Q: What does PBEsol on rescaled r²SCAN geometries give for the Cu-N pair (Cu on Ir's site and interstitial N) in Ir [Fm-3m] (periodic simulation cell of 108 sites) (remark: not checked against measurements)?
A: The binding energy of the lowest-energy configuration found (positive = attractive) is 0.281 eV.

Task: estimate the rev-vdW-DF2//r²SCAN+rVV10 result for the etch step (*O)3Si(OH) + HF(g) + NH3(g) → (*O)2SiF(OH) + *OH + NH3(g) (HF breaking the Si-O back bond, with NH3 as the proton's relay) on a-SiO<sub>2</sub>, surface OH number density = 4.1 per nm² (four-coordinate silicon site, initial bond distances to oxygen 1.59, 1.61, 1.64 and 1.65 Å, 1.45 nm² cell) (remark: not checked against measurements; a proton is already shared or passed in the adsorbed state; one patch of a glass that a learned potential made; one site of one small amorphous model; the surface is metastable, as it has a lower form).
Answer: total adsorption energy of both molecules before reaction, negative if bound -1.81 eV

Q: What does HSE06-D3(BJ) on r²SCAN+rVV10 geometries give for one Se atom on suspended graphene containing a double vacancy with its 4 rim C atoms replaced by O (remark: barely checked against measurements)?
A: The E<sub>b</sub> (most stable site, vs. free atom, positive when bound) is 1.29 eV.

Task: estimate the RPBE result for C-for-Si substitution at the CSL interface of tetragonal WSi<sub>2</sub>(110) and TiN(111) (N-terminated) (1 solute per 0.71 nm², 4:9 surface unit cell match, twist angle 0.2°, TiN strain 1.2% and 0.4%) (remark: not checked against measurements; an idealized interface, with no sites tried inside the TiN).
Answer: minimum segregation energy over all sites, relative to a substitutional site in bulk WSi<sub>2</sub> (negative if bound) -2.79 eV

Q: What does RPBE ΔSCF on r²SCAN+rVV10 geometries give for a Si atom (in C3H10NSi; bonded to N and 3 C) of the adsorbed product of the step SiMe3(NHSiMe3) → SiMe3* + NHSiMe3* on bare TiN(100) (coverage 0.86 per nm²) (remark: not checked against measurements; the program warned about the relaxation's electronic state; the product may have lower forms; the hole is probably overscreened in this small cell)?
A: The core-level Si 2p3/2 binding-energy shift (relative to Si bonded to N and 3 C in gaseous SiMe3(NHSiMe3), after adding the adsorbate-free surface's work function) is -1.94 eV.

Q: What does r2SCAN meta-GGA give for the Al<sub>Nb</sub> defect in NbSi<sub>2</sub> [P6<sub>2</sub>22]?
A: The q<sub>Bader</sub>(Al) is 2.00 e, the magnetic moment on the Al atom is 0 μ_B, the relaxation volume is -0.6 Å³, the nearest Al–Si separation is 2.61 Å and the nearest Al–Nb separation is 3.23 Å.

Task: estimate the transition-state theory on r²SCAN+rVV10 result for a single tungsten adatom on Ta(110) whose surface layer is a quarter Zn (remark: not checked against measurements; the added element's arrangement is assumed).
Answer: jump rate per path along the easiest diffusion direction at 25 °C 8.8e-12 s⁻¹, jump rate per path along the easiest diffusion direction at 100 °C 4.9e-07 s⁻¹, jump rate per path along the easiest diffusion direction at 250 °C 0.13 s⁻¹ and jump rate per path along the easiest diffusion direction at 400 °C 120 s⁻¹

Task: estimate the RPBE//rev-vdW-DF2 result for Al(CH<sub>3</sub>)ClI adsorbate on Al/Cu-terminated η2-CuAl(001) slab (axes b < c < a) (remark: the same calculation in rev-vdW-DF2 missed its lab check on binding energies).
Answer: harmonic Gibbs free energy of adsorption at 10 Pa and 200 °C 0.12 eV, harmonic Gibbs free energy of adsorption at 10 Pa and 300 °C 0.39 eV and harmonic Gibbs free energy of adsorption at 10 Pa and 400 °C 0.67 eV